First-principles data

crystal  space group  method  volume per atom [Å^3/atom]
Ni₆SnTe₂  I4mm, no. 107  PBEsol  14.8